crystal, system, functional, remark, "solute binding energy relative to a substitutional site in bulk Rh, negative if bound [eV]"
chromium at the Σ5 (310)[001] symmetric tilt grain boundary in fcc rhodium, "substituting for Rh 1.8 Å from the boundary plane, one solute atom per 0.91 nm²", r2SCAN, this method missed its lab check, 0.00